DFT results

* a-SiO2 (4.1 OH/nm²), reaction [C5H9O2]* + MoCl5 → Cl* + [C5H9O2]MoCl4 at a full inhibitor layer of pivalic acid (bound by tBuCOOH + OH* → C5H9O2* + H2O; 2.8 per nm²), less one molecule per cell,, cell footprint 1.45 nm², gas pressure set to 10 Pa: transition-state theory on HSE06-D3(BJ)//r2SCAN+rVV10 (remark: not checked against measurements; a higher saddle may lie on the way; an unconfirmed saddle; one patch of a glass that a learned potential made; the slab has a lower form; with estimated vibrations) log10 of the forward rate constant from the adsorbed state (s⁻¹) at 400 °C -5.2
* monoclinic IGZO (InGaZnO4) in No. 10, N_O center, Ga and Zn ordered in rows, charge +4, C1 symmetry, local vibrational mode: the 3rd highest of 3 found about its light atoms, mostly of atoms other than the defect's N: RPBE at r2SCAN's lattice (remark: its lab check passed, but had no case like this; further local modes may be missing) vibrational frequency in the harmonic approximation 733 1/cm